[rev-vdW-DF2] the reaction SiClF* → SiF* + Cl* on Si-terminated MnP-type RhSi(011) (axes b < a < c): stretched Si-Cl bond length in the TS geometry (bond breaking) = 3.46 Å, ν‡ (magnitude of the imaginary frequency, fixed slab) = 112 cm-1, net atomic Bader charges summed over the adsorbate in the transition state = -0.03 e, ΔZPE‡ (forward) = -0.02 eV
[RPBE//rev-vdW-DF2] the reaction ScCl2* → ScCl* + Cl* on Al/Sc-terminated Al3Sc(111) (remark: the top lies below the separated reactants or products): forward activation barrier from the adsorbed reactant = 0.90 eV
[HSE06 ΔSCF on r2SCAN+rVV10 geometries] amorphous SiO2 with 4.1 OH groups/nm², C atom (in a molecule with no bond to the surface; bonded to 3 H and C) of intact adsorbed MeCHO, surface coverage 0.69 nm⁻² (remark: not checked against measurements; one small patch, and a learned potential made the glass; the surface is metastable, as it has a lower form; at best metastable, as a reacted form is lower): core-level C 1s binding-energy shift (relative to C bonded to 3 H and C in gaseous MeCHO) = -0.17 eV
[transition-state theory on optB88-vdW//r2SCAN+rVV10] W (110), bare, reaction Hf(NMe2)4 → C8H23HfN4* + H* (by C-H scission; Hf(NMe2)4 = tetrakis(dimethylamido)hafnium) at a full inhibitor layer of methoxytrimethylsilane (bound by SiMe3(OMe) → SiC4H11O* + ½ H2; 2.7 per nm²), less one molecule per cell,, in-plane cell area 1.48 nm², pressure of the gas 10 Pa (remark: not checked against measurements; assumes that the H is carried off; its electronic state is in doubt; with estimated vibrations): log10 of the site-normalized net reaction rate in s⁻¹ at 150 °C, with competing channels neglected = -0.2, log10 of the site-normalized net reaction rate in s⁻¹ at 250 °C, with competing channels neglected = -1.4, log10 of the site-normalized net reaction rate in s⁻¹ at 350 °C, with competing channels neglected = -2.2
[r²SCAN] Cu (space group Fm-3m, cubic), uniaxial tension along [111] superimposed on a constant hydrostatic pressure of 4 GPa, other stress components relaxed, stress and strain relative to the hydrostatic state (remark: not checked against measurements; approximate; only a few wavevectors were tested): true stress at the onset of the first instability (elastic) = 21.3 GPa, engineering strain at which the crystal first becomes unstable in tension = 11.4 %
[HSE] HfZrO4 (space group Pc, monoclinic), N interstitial, ordered alloy, lowest-energy configuration for each charge state (remark: the supercell may bias an open shell's anisotropy; not checked against measurements): minimum principal component of the elastic dipole tensor for q = 0 (positive = expansive) = 2.1 eV, second-largest principal component of the elastic dipole tensor for charge state 0 (positive if the defect expands the lattice) = 10.9 eV, largest principal value of the elastic dipole tensor in charge state 0 (positive for lattice expansion) = 17.1 eV
[HSE06-D3//r2SCAN+rVV10] Sn(NMe2)4 adsorbed on amorphous InGaZnO4 with 6.9 OH per nm², molecular adsorption, coverage 0.86 nm⁻² (remark: not checked against measurements; one small patch, and a learned potential made the glass; the surface is metastable, as it has a lower form; at best metastable, as a reacted form is lower in r2SCAN+rVV10): E_ads (negative for stable adsorption) = -2.22 eV
[HSE06-D3(BJ)//r2SCAN+rVV10] amorphous Al2O3 with 7.2 OH/nm², octylphosphonic acid adsorbed, A = 2.22 nm² per cell (remark: not checked against measurements; includes a surface proton's move; one patch of a glass that a learned potential made; the slab has a lower form): molecular E_ads, negative for exothermic adsorption = -2.96 eV
[transition-state theory on ωB97M-V//r2SCAN+rVV10] ZnF2(110), ligand transfer F* + AlCl(CH3)2 → Cl* + AlF(CH3)2, which hands Cl to a top Zn atom (originally bonded to 5 F), 1.65 nm² cell (remark: r2SCAN+rVV10 missed its lab check on barriers; a higher saddle may lie on the way; a lower path may exist; the products lie above the transition state): log10 of the rate constant (s⁻¹) from the adsorbed state at 150 °C = 8.0, log10 of the rate constant (s⁻¹) from the adsorbed state at 250 °C = 8.8, log10 of the rate constant (s⁻¹) from the adsorbed state at 350 °C = 9.3
[r2SCAN+rVV10] h-BN-like AlN with 33.3% Sc substitution on the cation sublattice, layers constrained to be planar, in-plane lattice fixed to that of wurtzite (0001) at -2% biaxial strain, one Al32Sc16N48 special quasirandom structure: mean atomic charge of Al from Bader analysis = 2.52 e, mean atomic charge of Sc from Bader analysis = 1.84 e, mean atomic charge of N from Bader analysis = -2.29 e
[r2SCAN ΔSCF on HSE06 geometries] Al0.25Ga0.75N coherently grown on (0001)-oriented GaN, Al atom (bonded to 4 N at 1.89 to 1.90 Å; 6.1 Å into the Al0.25Ga0.75N from the interface at the N face (000-1) of GaN) in a stack (remark: atoms' shifts narrowly missed their lab check; one small model of the interface; the alloy is an ordered stand-in; the frozen core made Al's shifts 12% off in test molecules): Al 2p binding energy shift relative to the average inside the Al0.25Ga0.75N layer = -0.01 eV
[HSE] wurtzite Al0.67Sc0.33N with Hf on 2.08% of the cation sites and C on 2.08% of the anion sites, stress-free, one quasi-random Al31Sc16HfCN47 cell (remark: not checked against measurements): unit-cell parameter a = 3.285 Å, unit-cell edge c = 4.969 Å